DFT results

InMnPtTi [F-43m]; r2SCAN meta-GGA (remark: doubtful); density ρ 10.37 g/cm³; mean nearest-neighbour (NN) spacing 2.779 Å; unit-cell parameter a 6.418 Å; mean In-site bond distance (CN = 8) 2.779 Å
FeHf2Ir3 [Cmmm]; r2SCAN meta-GGA; density of states N(E) averaged over approximately E_F ± 0.2 eV 0.463 states/eV per atom; spin polarisation in the vicinity of the Fermi level -41.16 %; Voigt–Reuss–Hill shear modulus 81.77 GPa; isotropic Young's modulus in the Voigt–Reuss–Hill (VRH) scheme 218.9 GPa; maximum local spin moment 2.933 μ_B; ν_VRH 0.339
Pd2YZn [Pmma]; PET-OMAD-S (machine-learned potential); average volume per atom 18.2 Å3/atom
Ta7Pt6 [R-3m]; EAM (force field); lowest optical-branch frequency at the BZ center (negative for an imaginary mode) 33.11 1/cm